## α-cristobalite SiO2(101) with 4.9 single silanols per nm², band of the Si-O stretch of OH bonded to Hf and Si (mixed with the torsion of OH bonded to Si; 2 modes per cell) at the reacting site before the step Hf-O-H* + Zr(NMe2)4 → Hf-O-Zr(NMe2)3* + HNMe2 (earlier: HfCl4 binds at O-H and loses Cl as HCl, then H2O replaces the grafted group's Cl with OH, releasing HCl (three times)), 1.6 nm² cell
rev-vdW-DF2 results
mean internuclear distance r of the bonds taking part in the stretch: 1.682 Å

## uncovered (110) face of molybdenum, band of the symmetric C-H stretch of CH3 bonded to Al (one mode per cell) at the reacting site after the step AlMe2(OiPr) → AlMe(OiPr)* + Me*, A_cell = 1.1 nm²
rev-vdW-DF2 results
remark: the product may have lower forms
mean internuclear distance r of the bonds taking part in the stretch: 1.103 Å

## O/Ru(0001) at θ = 1/4 ML, hcp hollow sites, (2×2), band of the symmetric Ru-O stretch of O bonded to Al and three Ru (one mode per cell) at the reacting site after the step AlMe3 → AlMe2* + Me*, A_cell = 1.0 nm²
rev-vdW-DF2 results
remark: the product may have lower forms
mean internuclear distance r of the bonds taking part in the stretch: 2.123 Å

## clean (2 × 1) Si(001) surface, band of the symmetric Si-C stretch of CH bonded to three Si (mixed with the Si-P stretch of PH2 bonded to Si; one mode per cell) at the reacting site after the step PH3(g) → PH2* + H* (at the two atoms of one dimer (bare Si and bare C)), A_cell = 2.4 nm²
DFT-PBEsol results
remark: the product may have lower forms
mean internuclear distance r of the bonds taking part in the stretch: 1.955 Å

## β-Si3N4(0001) with 6.0 OH and 6.0 NH per nm², band of the antisymmetric Hf-Cl stretch of Cl bonded to Hf (2 modes per cell) at the reacting site after the step O-H* + HfCl4 → O-HfCl3* + HCl, 1.5 nm² cell
DFT-PBEsol results
remark: the product may have lower forms
mean internuclear distance r of the bonds taking part in the stretch: 2.305 Å

## OH-terminated α-Al2O3(0001) with 15.3 bridging OH nm⁻², band of the antisymmetric C-H stretch of CH3 bonded to Si (the higher in wavenumber of 2 such; 2 modes per cell) at the reacting site after the step O-H* + O-SiMe2(NMe2)* → (O)2SiMe2* + HNMe2 (earlier: SiMe2(NMe2)2 binds at O-H and loses NMe2 as HNMe2), A_cell = 1.4 nm²
r2SCAN+rVV10 results
remark: the product may have lower forms
mean internuclear distance r of the bonds taking part in the stretch: 1.090 Å
k_∥ (Cartesian, interatomic, along the bond): 30.8 eV/Å²

## OH-terminated amorphous InGaZnO4 (6.9 OH nm⁻²), band of the N-H stretch of hydrogen-bonded NH bonded to C and Si (one mode per cell) at the reacting site before the step O-H* + O-SiH2(NHtBu)* → (O)2SiH2* + tBuNH2 (earlier: SiH2(NHtBu)2 binds at O-H and loses NHtBu as tBuNH2), A_cell = 1.2 nm²
rev-vdW-DF2 results
remark: one small patch, and a learned potential made the glass
mean internuclear distance r of the bonds taking part in the stretch: 1.035 Å

## uncovered (111) face of copper, band of the symmetric Mo-Cl stretch of Cl bonded to Cu and Mo (one mode per cell) at the reacting site after the step MoO2Cl2 → MoOCl2* + O*, A_cell = 0.9 nm²
DFT-PBEsol results
remark: the product may have lower forms
mean internuclear distance r of the bonds taking part in the stretch: 2.297 Å

## bare AlN(10-10), band of the Al-N stretch of N bonded to Al and two C (mixed with the symmetric N-C stretch of CH3 bonded to N; one mode per cell) at the reacting site after the step SiMe3(NMe2) → SiMe3* + NMe2*, 0.9 nm² cell
r2SCAN+rVV10 results
remark: the product may have lower forms
mean internuclear distance r of the bonds taking part in the stretch: 1.829 Å
k_∥ (Cartesian, interatomic, along the bond): 15.1 eV/Å²
fraction of the band's vibrational character from the assigned motion: 55 %

## hydroxyl-terminated monoclinic HfO2(-111) with 2.3 terminal and 2.3 bridged OH per nm², band of the C-C stretch of CH bonded to two C and Ru (the lower in wavenumber of 2 such; one mode per cell) at the reacting site after the step O-H* + RuCp2 → O-Ru(C5H5)* + CpH, A_cell = 1.3 nm²
r2SCAN+rVV10 results
remark: the product may have lower forms
mean internuclear distance r of the bonds taking part in the stretch: 1.432 Å
k_∥ (Cartesian, interatomic, along the bond): 27.8 eV/Å²
fraction of the band's vibrational character from the assigned motion: 80 %

## uncovered (111) face of aluminum, band of the antisymmetric Al-F stretch of F bonded to two Al (one mode per cell) at the reacting site after the step MoF6 → MoF5* + F*, A_cell = 1.1 nm²
rev-vdW-DF2 results
remark: the product may have lower forms
mean internuclear distance r of the bonds taking part in the stretch: 1.922 Å

## clean Si0.25Ge0.75(001)(2×1), band of the Si-C stretch of CH3 bonded to Si (mixed with the wag of SiH2 bonded to C and Si; one mode per cell) at the reacting site after the step SiH3CH3(g) → SiH2CH3* + H* (at the two atoms of one dimer (bare Si and bare Si)), A_cell = 2.5 nm²
rev-vdW-DF2 results
remark: the product may have lower forms
mean internuclear distance r of the bonds taking part in the stretch: 1.884 Å